Crystal, Space group, Case, Method, Remark, Result
MoZr4N4, "I4/m, no. 87", (001) in-plane biaxial strain of +0.75%, revTPSS, -, DOS near E_F (about ±0.2 eV) 0.253 states/eV per atom
Al2NO, "R-3m, no. 166", -, BEEF-vdW, -, DOS near E_F (about ±0.2 eV) 0.272 states/eV per atom; mean Fermi velocity ⟨v_F⟩ 5.969 10⁵ m/s
Cd2Pd5Ni, "I4/mmm, no. 139", -, PBEsol, -, DOS near E_F (about ±0.2 eV) 0.987 states/eV per atom; electron spin polarization in an energy window around E_F -30.73 %; maximum atom-resolved spin moment 0.664 Bohr magnetons
Cu2Se, P-3m1, -, WC, -, DOS near E_F (about ±0.2 eV) 0.439 states/eV per atom; c11 148.7 GPa; c12 86.52 GPa; c13 75.58 GPa; c33 108.0 GPa; c44 10.78 GPa
Zn2Ga2Co3, "R-3m, no. 166", fixed Co3Ga2Al2 cell, SOGGA, "doubtful: the average over energy may be far from the value at the Fermi level itself, and can even change the other way", DOS near E_F (about ±0.2 eV) 0.823 states/eV per atom
Cu4Al, R-3m, +3.6% shear strain between [0001] and [11-20], LAK, -, DOS near E_F (about ±0.2 eV) 0.302 states/eV per atom
SnNiAg, "F-43m, no. 216", -, WC, -, DOS near E_F (about ±0.2 eV) 0.521 states/eV per atom; mean Fermi velocity ⟨v_F⟩ 8.315 10⁵ m/s
CuCsAs, "C2/m, no. 12", (100) in-plane biaxial strain of -0.5%, HSE12s, -, DOS near E_F (about ±0.2 eV) 0.308 states/eV per atom
La4SbP2Se, "P2/m, no. 10", -, r2SCAN, -, DOS near E_F (about ±0.2 eV) 0.306 states/eV per atom
PdZr6Se2, "P-62m, no. 189", at a pressure of 15 GPa, r2SCAN, -, DOS near E_F (about ±0.2 eV) 0.479 states/eV per atom
Cu6CaAs2, "P4/mmm, no. 123", -, r2SCAN, -, DOS near E_F (about ±0.2 eV) 0.300 states/eV per atom
CuAg2Li3, "Amm2, no. 38", "-3% (001) biaxial strain, out-of-plane dimension fixed", r²SCAN+rVV10, -, DOS near E_F (about ±0.2 eV) 0.298 states/eV per atom; elastic strain energy 11.26 meV/atom; mean in-plane stress σ_∥ (positive = tensile) -4.283 GPa
PdRuSi4, "R-3m, no. 166", -, LDA, -, DOS near E_F (about ±0.2 eV) 0.359 states/eV per atom
MnCoPtAl, F-43m, +1% biaxial strain in the (110) plane, vdW-DF2, -, DOS near E_F (about ±0.2 eV) 0.207 states/eV per atom; mean Fermi velocity ⟨v_F⟩ 7.787 10⁵ m/s; electron spin polarization in an energy window around E_F 95.42 %; maximum atom-resolved spin moment 3.474 Bohr magnetons
NiPt2Ta, "Pmmn, no. 59", -, PBEsol, -, DOS near E_F (about ±0.2 eV) 0.513 states/eV per atom; Hill shear modulus 105.2 GPa; Young's modulus (Voigt–Reuss–Hill average) 280.3 GPa; Voigt-Reuss-Hill Poisson ratio ν_VRH 0.332; longitudinal sound speed in the polycrystalline material 4.781 km s⁻¹; shear sound speed (polycrystalline) 2.397 km s⁻¹
Ta5WMn4, P4/mmm, at 3 GPa, rev-vdW-DF2, -, DOS near E_F (about ±0.2 eV) 0.517 states/eV per atom
1T-palladium disulfide, -, -, rev-vdW-DF2, -, DOS near E_F (about ±0.2 eV) 0.339 states/eV per atom; mean Fermi velocity ⟨v_F⟩ 4.438 10⁵ m/s; Hill shear modulus 37.68 GPa; Young's modulus (Voigt–Reuss–Hill average) 94.86 GPa; c11 174.6 GPa; c12 60.73 GPa
Ni2TiLaGe2, "P-3m1, no. 164", (0001) in-plane biaxial strain of +1%, AM05, -, DOS near E_F (about ±0.2 eV) 0.671 states/eV per atom
Hf3Zr3N2, R32, at 6 GPa, N12, -, DOS near E_F (about ±0.2 eV) 0.748 states/eV per atom
Pt2Pd3RuSi3, "Amm2, no. 38", -, LAK, -, DOS near E_F (about ±0.2 eV) 0.474 states/eV per atom
Sc2PtCu2, I4/mmm, -, HSE06, -, DOS near E_F (about ±0.2 eV) 0.354 states/eV per atom
CoAu2AgIn, P3m1, -, OFR2, -, DOS near E_F (about ±0.2 eV) 0.852 states/eV per atom; electron spin polarization in an energy window around E_F -57.56 %; maximum atom-resolved spin moment 1.457 Bohr magnetons
Fe4CoSi2, R-3m, -, PBEsol, -, DOS near E_F (about ±0.2 eV) 0.492 states/eV per atom; electron spin polarization in an energy window around E_F 5.35 %; maximum atom-resolved spin moment 2.243 Bohr magnetons
NiIrFeV, "Pmmm, no. 47", (001) in-plane biaxial strain of +0.5%, r2SCAN, doubtful, DOS near E_F (about ±0.2 eV) 0.485 states/eV per atom; mean Fermi velocity ⟨v_F⟩ 3.685 10⁵ m/s; electron spin polarization in an energy window around E_F -66.80 %; maximum atom-resolved spin moment 2.820 Bohr magnetons; elastic strain energy 0.526 meV/atom; mean in-plane stress σ_∥ (positive = tensile) 1.509 GPa
Pb4SO3, "P-43m, no. 215", -, MS-B86bl, -, DOS near E_F (about ±0.2 eV) 0.182 states/eV per atom
Au4In3Sn3, P3m1, -, r2SCAN, doubtful, DOS near E_F (about ±0.2 eV) 0.287 states/eV per atom
RhSrO3, "P63/mmc, no. 194", -, r2SCAN, -, DOS near E_F (about ±0.2 eV) 0.461 states/eV per atom
U2N2Te, "I4/mmm, no. 139", -, PBEsol, -, DOS near E_F (about ±0.2 eV) 1.451 states/eV per atom; electron spin polarization in an energy window around E_F 97.98 %; maximum atom-resolved spin moment 1.462 Bohr magnetons
Ba2AsVN4, "P4mm, no. 99", fixed Ba2PVN4 cell, SCAN, -, DOS near E_F (about ±0.2 eV) 0.182 states/eV per atom
Ga3Sr4Si, "Pmm2, no. 25", -, AM05, -, DOS near E_F (about ±0.2 eV) 0.741 states/eV per atom
Ga2Cr5Ti, "P-4m2, no. 115", -, optB88-vdW, -, DOS near E_F (about ±0.2 eV) 0.799 states/eV per atom
HgSnPbSe3, "Imm2, no. 44", -, HSE06, -, DOS near E_F (about ±0.2 eV) 0.128 states/eV per atom